DFT results

molybdenum aluminum silicide (Mo3Al2Si4) (C2), (0 0 1) surface plane, slab: large by BEEF-vdW, on RPBE's structures -> BEEF-vdW-computed energy of adsorption for H2O -0.58 eV, BEEF-vdW-computed energy of adsorption for NH3 -1.01 eV, E_ads(H2O) − E_ads(NH3) (BEEF-vdW) 0.431 eV